First-principles data

Compound & System & Theory & Remark & Peak energy of the O K-edge absorption (5th of 5 peaks) [eV] \\
\hline
a-InGaZnO (In:Ga:Zn = 5:1:3) & O atom (neighbours In at 2.07 Å (which has 5 O), In at 2.18 Å (6 O), In at 2.23 Å (5 O), In at 2.47 Å (6 O)), defect-free, melt-quenched sample 6, broadened by 1 eV, energy scale aligned to the experimental peak of ZnO & r²SCAN with half a core hole & such values missed their lab check; a learned potential made the glass & 546.6 \\